| Formula | System | Functional | Remark | Oxygen-17 quadrupolar coupling C_Q [MHz] |
|---|---|---|---|---|
| a-InGaZnO₄ model prepared by cooling at 3 K/ps | O atom (bonded to 1 In and 2 Zn; 2.99 Å from the defect) at interstitial H (charge -1; as H on metal; nearest metals Zn at 1.8 Å, In at 2.0 Å, In at 2.4 Å, Ga at 2.7 Å and Ga at 2.7 Å) | LAK on r2SCAN geometries | such values missed their lab check; a learned potential made the glass; usually not the lowest form at this charge | 3.27 |